First-principles data

compound, symmetry, case, functional, remark, result
hexagonal B2 Co3 Mo1, P6/mmm, lattice fixed to that of NbCo3B2, PBEsol+SOC, doubtful, density of states within about 0.2 eV of the Fermi energy 0.905 states/eV per atom
hexagonal VSi2, -, -1% [0001] uniaxial strain, PBEsol, -, density of states within about 0.2 eV of the Fermi energy 0.569 states/eV per atom; strain energy per atom 1.749 meV/atom; longitudinal stress in uniaxial tension (+) or compression (−) -4.635 GPa
Ti3S4SeTe, P3m1, at 8 GPa, rev-vdW-DF2, -, density of states within about 0.2 eV of the Fermi energy 0.361 states/eV per atom
hexagonal B1 Ni2, P63/mmc, -, PBEsol, -, density of states within about 0.2 eV of the Fermi energy 0.629 states/eV per atom; G_VRH 65.62 GPa; polycrystalline Young's modulus (Hill) 179.7 GPa; elastic constant C11 272.1 GPa; elastic constant C12 179.8 GPa; elastic constant C13 200.6 GPa
tetragonal Al1 Mo1 V2, P42/mmc, -, PBEsol, -, density of states within about 0.2 eV of the Fermi energy 1.412 states/eV per atom
orthorhombic Cu1 Ge1, Immm, -, optB88-vdW, -, density of states within about 0.2 eV of the Fermi energy 0.328 states/eV per atom; mean Fermi velocity ⟨vF⟩ 8.070 10⁵ m/s
orthorhombic ordered Sn0.5Ge0.5Pb3, Pmm2, external pressure of 1 GPa, LDA, -, density of states within about 0.2 eV of the Fermi energy 0.265 states/eV per atom
Heusler FeCo2Ge, -, -, r²SCAN, doubtful: two programs disagree under PBEsol, density of states within about 0.2 eV of the Fermi energy 0.156 states/eV per atom
Hf3Zr3PdSb2, P-62m, +1.5% biaxial strain in the (0001) plane, r²SCAN, -, density of states within about 0.2 eV of the Fermi energy 0.519 states/eV per atom; mean biaxial stress (tension positive) 3.394 GPa
tetragonal Ca1 Li1 Sb2, I4/mmm, lattice fixed to that of CaMgSb2, PBEsol, -, density of states within about 0.2 eV of the Fermi energy 0.644 states/eV per atom
tetragonal Mo1 Rh2, I4/mmm, -, HSE06, -, density of states within about 0.2 eV of the Fermi energy 0.510 states/eV per atom; mean Fermi velocity ⟨vF⟩ 7.453 10⁵ m/s; G_VRH 150.6 GPa; polycrystalline Young's modulus (Hill) 384.4 GPa; elastic constant C11 552.4 GPa; elastic constant C12 130.3 GPa
monoclinic Ga5 Hg2 In1 Sr2, C2, -, r²SCAN, -, density of states within about 0.2 eV of the Fermi energy 0.282 states/eV per atom